DFT results

Task: estimate the HSE06 result for MgMnSe2 (Cm) (remark: not the ground state).
Answer: hole mass (harmonic mean over directions) 0.458 m_e and largest spin moment on one atom 4.590 μB

Q: What does PBEsol give for Nb3TiC2Ge2 (P3m1)?
A: The volume is 13.8 Å³ per atom.

Q: What does PBE0 give for CsNCO (R3m)?
A: The theoretical smallest direct gap is 6.522 eV.

Task: estimate the HSE12s result for Eu3Bi2 (P-3m1).
Answer: volume 39.9 Å³ per atom

Q: What does HISS give for Mg4ZnSe5 (R3m) (at 6 GPa)?
A: The theoretical smallest direct gap is 3.877 eV.

Q: What does M06-SX give for Sr2ZnAsBi (P21/m)?
A: The theoretical smallest direct gap is 0.671 eV.

Q: What does PBEsol give for Ti3TaNb2W3Al3 (Imm2) (remark: doubtful: differences from other cells or methods may come from unequal k-meshes, smearings or other settings)?
A: The highest zone-centre vibration of the computed cell is 341.6 cm⁻¹.

Task: estimate the B1WC result for CsScO2 (P4/nmm) (on the lattice of RbScO2).
Answer: theoretical band gap 4.77 eV